* ScBiO4 (space group Cmmm): r2SCAN E_above_hull 22 meV per atom, cohesive energy 5.08 eV atom⁻¹, D_calc 6.83 g/cm^3, energy of formation including the spin-orbit interaction -2.059 eV atom⁻¹
* ScNb3(PO4)6 (space group R3): r2SCAN valence-band Fröhlich constant 7.83, effective LO phonon energy ħω_LO 91 meV
* SrTiV2O8 (space group C2/m): r2SCAN formation enthalpy -2.96 eV atom⁻¹
* β-tungsten diphosphide: PBEsol + SOC intrinsic resistivity at 300 K 38.0 μΩ·cm
* Nb4BaO6 (space group P4/mmm), T/K = 300: r2SCAN median mean free path (MFP) of heat-conducting phonons 23 nm, κ-weighted median phonon speed 3.0 km s⁻¹, κ-weighted median phonon relaxation time 8.7 ps
* PdSe6Br2 (space group P-1), at 300 K: r2SCAN+rVV10 lattice thermal conductivity κ_L in the a direction 0.71 W m-1 K-1, κ_lat (b axis) 1.2 W m-1 K-1, lattice thermal conductivity along the c axis 1.4 W m-1 K-1
* CuAg2AsS4 (space group I-4), electron transport: r2SCAN + SOC (remark: The undoped crystal's own electrons and holes change the coefficient by 10 μV/K or more up to 10¹⁸ per cm³ at 600 K and up to 10¹⁹ at 900 K, and the second set's often at heavier doping and lower temperature too. Those values hang on the gap, and on giving electrons and holes the same relaxation time. r2SCAN usually makes a gap too narrow. HSE06 gives these bands a gap of 1.34 eV) peak thermoelectric power factor per relaxation time at room temperature 5.1 ×10¹⁰ W/(m K² s), peak thermoelectric power factor per relaxation time at 600 K 16 ×10¹⁰ W/(m K² s), peak thermoelectric power factor per relaxation time at 900 K 26 ×10¹⁰ W/(m K² s)
* MnAg2SiS4 (space group I-42m): r2SCAN and HSE06 highest polar longitudinal optical phonon frequency 527 cm-1
* V3S (space group I-42m), at 600 K: r2SCAN median mean free path (MFP) of heat-conducting phonons 30 nm, κ-weighted median phonon speed 3.9 km s⁻¹, κ-weighted median phonon relaxation time 5.8 ps
* MnBiSe2Br (space group Pnma): r2SCAN+rVV10 (remark: without LO-TO splitting) highest Γ-point phonon frequency 212 cm-1
* SnCrLaCaO6 (space group Pc): r2SCAN+U first-neighbor distance r(Cr–O) 2.00 Å, first-neighbor distance r(Sn–O) 2.05 Å, first-neighbor distance r(Ca–O) 2.36 Å, first-neighbor distance r(La–O) 2.39 Å
* Al7ScN8 (space group Cm), electron transport: r2SCAN + SOC Seebeck coefficient at 900 K and a carrier concentration of 1e+18 cm⁻³ -546 uV/K, Seebeck coefficient at 900 K and a carrier concentration of 1e+19 cm⁻³ -353 uV/K, Seebeck coefficient at 900 K and a carrier concentration of 1e+20 cm⁻³ -195 uV/K, Seebeck coefficient at 900 K and a carrier concentration of 1e+21 cm⁻³ -104 uV/K